crystal, symmetry, method, remark, energy of mixing from ScTaGe4 and ScTaPb4 in the F222 structure [meV/atom]
ScTaPb2Ge2, #5, r2SCAN, doubtful: it includes the strain energy of another functional's geometry, 92.68